DFT results

Calculations on interstitial Cl in zinc-blende InSb (space group F-43m) (in the growth that favours it most, with chemical potentials relative to the elements of -1.81 eV for Cl) with r²SCAN+rVV10 with HSE06 band edges + a hydrogenic model with r²SCAN's band mass (remark: an unsure finite-size correction; a lower state may be missing; not checked against measurements) yield a formation energy in the 0 charge state with the Fermi level at the valence band maximum of 1.83 eV.